compound; symmetry; system; theory; remark; result
triclinic InAlHfO5; No. 2; -; r²SCAN+rVV10; -; net moment 0.0 μB per atom
orthorhombic BiOS; No. 64; -; r²SCAN+rVV10; -; volume 18 Å³ per atom
monoclinic Na2Se2O7; No. 15; (310)-oriented surface; r2SCAN; perhaps lowered by a distortion; surface energy 0.2 J/m²
trigonal Na4AlNH4; No. 156; -; r²SCAN+rVV10; -; volume 12 Å³ per atom
trigonal PtAgC; No. 147; -; r2SCAN; -; energy of formation 0.1 eV per atom
orthorhombic Fe3NS2; No. 36; double counting: fixed, bands: pbesol, kelvin: 600; PBEsol+DMFT at 600 K with a fixed double counting; -; "magnetic ions' share of the states at the poorer edge of the gap by DMFT, taken as 0 if there is no gap or a wide band sets it 0.00 %; mean lasting moment of the Fe atoms by DMFT 2.77 μB"
monoclinic Lu3CuO5; No. 6; -; r2SCAN; -; energy of formation -3.2 eV per atom
monoclinic CaTcSiO5; No. 15; -; r2SCAN; -; "largest atomic moment 1.49 μB; magnetisation 0.00 T; lead of parallel spins over the best other order -172 meV per magnetic atom"
monoclinic Ga6B; No. 12; -; r2SCAN; -; energy of formation 0.1 eV per atom
tetragonal Mn2ZnC; No. 129; -; r2SCAN; -; "density 6.70 g/cm³; energy above competing phases 85 meV/atom; cohesive energy 3.90 eV/atom; states at Fermi level 0.29 per eV per atom"
tetragonal LiAlTiSe4; No. 82; (213)-oriented surface; r2SCAN; -; surface energy 0.5 J/m²
orthorhombic YScHfSe5; No. 62; -; a learned potential, on a structure that the potential relaxed and DFT didn't; -; "volume by a learned potential, on a structure that it relaxed and DFT didn't 25.73 Å³ per atom; formation energy by a learned potential, on a structure that it relaxed and DFT didn't -1.802 eV per atom; energy above rivals by a learned potential, on a structure that it relaxed and DFT didn't 76 meV per atom"
orthorhombic Sc2WN4; No. 63; -; r2SCAN; -; net moment 0.0 μB per atom
NiPd2Zn; P4/mmm; element: Pd; r²SCAN, initial state alone; -; "mean initial-state estimate of the Pd 3d5/2 binding energy 335.62 eV; range of the initial-state estimates of Pd 3d5/2 over the sites 0.00 eV"
monoclinic FeGa6CrO12; No. 15; -; r²SCAN+U; -; net moment 0.0 μB per atom
cubic TiMnRu2; No. 225; -; r2SCAN; -; "shear modulus 105 GPa; Young's modulus 271 GPa"
cubic ordered MnHg0.5Cd0.5; No. 225; -; r2SCAN; -; energy of formation 0.1 eV per atom
rhombohedral TiMoC2; No. 166; -; r2SCAN; -; energy of formation -0.5 eV per atom
monoclinic Hf2TiO5; No. 14; -; r²SCAN+U; -; volume 11 Å³ per atom
monoclinic As2TeSeS; No. 11; (001)-oriented surface; r²SCAN+rVV10; -; surface energy 0.2 J/m²
rhombohedral Ni4Cu; No. 166; -; PBEsol; -; bulk modulus 217 GPa
tetragonal ZnGaMoO4; No. 95; -; r2SCAN; -; volume 11 Å³ per atom
triclinic SrPbSb2O8; No. 2; -; r2SCAN; -; energy of formation -1.7 eV per atom
monoclinic Zn2SnSb2; No. 12; (401)-oriented surface; r²SCAN+rVV10; -; work function 4.8 eV
tetragonal ordered Ba0.5Ca0.5B2C2; No. 127; (001)-oriented surface; r2SCAN; -; work function 1.9 eV
Ba2CuSe3; P4/mmm; -; r2SCAN; -; energy of formation -1.6 eV per atom
orthorhombic V3CP; No. 62; -; r2SCAN; -; energy of formation -0.7 eV per atom
hexagonal FeIn2SiSe6; No. 193; -; r²SCAN+rVV10; -; net moment 0.0 μB per atom
orthorhombic BaNi2Fe2N4; No. 65; -; r2SCAN; -; energy of formation -0.1 eV per atom
rhombohedral CoSbF6; No. 146; -; r²SCAN+U+rVV10; -; volume 14 Å³ per atom
cubic Ti4Mn2N; No. 227; double counting: fixed, bands: r2scan, kelvin: 600; r²SCAN+DMFT at 600 K with a fixed double counting, paramagnetic; -; "paramagnet's gap by DMFT 0.0 eV; mass enhancement by DMFT 1.29; electronic heat capacity coefficient γ by DMFT, per formula unit 21.6 mJ/(mol K²); paramagnet's largest lasting local moment along one axis by DMFT 0.44 μB; largest instantaneous local moment along one axis by DMFT 2.09 μB"
rhombohedral Mn3WO6; No. 146; (0001)-oriented surface; r²SCAN+U; -; surface energy 0.8 J/m²